Calculated properties

Formula & Space group & System & Method & Remark & Result \\
\hline
MgZnSi$_{2}$As$_{4}$ & I-4, no. 82 & Zn-site Li (Li$_{\mathrm{Zn}}$) & a hydrogen-like model (on r2SCAN's band mass) & a hydrogen-like estimate & acceptor level position above E$_{v}$ 0.03 eV; depth of the defect's deepest level from the nearer band edge 0.03 eV \\
eta-Ta$_{2}$N$_{3}$ & - & - & DFT (PBEsol) & - & net spin moment 0.00 μB per atom \\
SrAgSF & P4/nmm, no. 129 & - & hybrid DFT (HSE06) & - & calculated E$_{g}$^dir 2.37 eV; calculated fundamental gap including spin–orbit effects 2.36 eV \\
Sb$_{16}$Se$_{21}$S$_{3}$ & P-1, no. 2 & Ni at an interstitial site (Ni$_{\mathrm{i}}$) & the study of a defect (r2SCAN+rVV10, against HSE06's band edges) & - & ΔH$_{f}$ of the defect at E$_{F}$ = E$_{VBM}$ + E$_{g}$/2 in its most favorable growth limit 1.01 eV; interstitial formation energy at mid-gap (elemental reference) 0.43 eV \\
BeZnSn$_{2}$As$_{4}$ & I-4, no. 82 & - & r2SCAN+rVV10 & - & E$_{surf}$ for the lowest-energy termination of the most easily formed face 0.82 J m⁻² \\
YZnGa & P6$_{3}$/mmc, no. 194 & - & DFT (r2SCAN) & - & E$_{form}$ -0.65 eV/atom \\
Sc$_{4}$AsTe$_{3}$ & Cmmm, no. 65 & - & DFT (PBEsol) & - & net spin moment 0.00 μB per atom \\
Bi8In4CrNb3O28 & P1 & - & DFT (r2SCAN) & the magnetic order is undecided & site magnetic moment (max.) 0.82 μB; magnetic polarization J 0.02 T; min(E$_{non}$-FM) − E$_{FM}$ 0.0 meV per magnetic atom \\